{"compound": "Co2PdPt5", "space_group": "I4/mmm", "method": "WC", "theoretical Eg [eV]": 0.00}